First-principles data

Q: What does r2SCAN give for the (100) face of orthorhombic WMoC [Pca2$_{1}$] (6.0 Å film)?
A: The density of states within about 0.2 eV of the Fermi energy is 0.624 states/eV per atom.

Q: What does PBEsol give for the (11-20) surface of NbRuGe [P-6m2] (4.2 Å film) (remark: doubtful)?
A: The density of states within about 0.2 eV of the Fermi energy is 0.915 states/eV per atom.

Task: estimate the HISS result for the (100) face of monoclinic Ta$_{5}$Pt [C2/m] (4.8 Å film) (remark: doubtful).
Answer: density of states within about 0.2 eV of the Fermi energy 0.710 states/eV per atom

Q: What does r2SCAN give for the (101) face of tetragonal Hf$_{5}$PtZn$_{4}$ [P4/mmm] (9.7 Å film)?
A: The density of states within about 0.2 eV of the Fermi energy is 0.753 states/eV per atom.

Task: estimate the r2SCAN result for the (100) face of tetragonal SrAu$_{2}$ZnSn [I-4m2] (4.4 Å film).
Answer: density of states within about 0.2 eV of the Fermi energy 0.742 states/eV per atom

Q: What does N12 give for orthorhombic Ti$_{2}$Co$_{3}$Al [Cmmm]?
A: The density of states within about 0.2 eV of the Fermi energy is 0.758 states/eV per atom, the near-E$_{F}$ spin polarization is 21.64 % and the largest atomic spin magnetic moment is 0.707 μB.

Task: estimate the PBEsol result for a (10-10)-oriented MgLaAu2Zn2 surface [P-3m1, trigonal] (3.9 Å thick).
Answer: density of states within about 0.2 eV of the Fermi energy 0.614 states/eV per atom

Task: estimate the HSE06 result for hexagonal LaZnAsN [P6$_{3}$mc].
Answer: density of states within about 0.2 eV of the Fermi energy 0.700 states/eV per atom

Q: What does r²SCAN+SOC give for the (100) face of monoclinic Mo$_{2}$Sb$_{3}$ [C2/m] (17.8 Å film)?
A: The density of states within about 0.2 eV of the Fermi energy is 0.423 states/eV per atom.

Q: What does HSE06 give for the (100) face of tetragonal Ta$_{4}$CoSi [I422] (6.1 Å film)?
A: The density of states within about 0.2 eV of the Fermi energy is 0.749 states/eV per atom.

Task: estimate the r2SCAN result for the (100) face of tetragonal In$_{2}$GaTe$_{2}$Se [I4mm] (8.4 Å film).
Answer: density of states within about 0.2 eV of the Fermi energy 0.349 states/eV per atom

Task: estimate the OFR2 result for monoclinic Mg$_{3}$ZnAl [C2/m].
Answer: density of states within about 0.2 eV of the Fermi energy 0.321 states/eV per atom

Q: What does HSE06 give for the (100) surface of BaNiSnGe2 [I4mm] (6.9 Å film)?
A: The density of states within about 0.2 eV of the Fermi energy is 0.435 states/eV per atom.

Q: What does r2SCAN give for the (110) face of orthorhombic Ir$_{5}$Rh [Amm2] (5.8 Å film)?
A: The density of states within about 0.2 eV of the Fermi energy is 1.112 states/eV per atom.

Task: estimate the HSE06 result for the (110) face of monoclinic V$_{2}$TaNb$_{2}$C$_{5}$ [C2/m] (11.6 Å film).
Answer: density of states within about 0.2 eV of the Fermi energy 0.283 states/eV per atom

Task: estimate the PBEsol result for the (100) face of tetragonal MgNiSi [P4/nmm] (3.8 Å film).
Answer: density of states within about 0.2 eV of the Fermi energy 0.637 states/eV per atom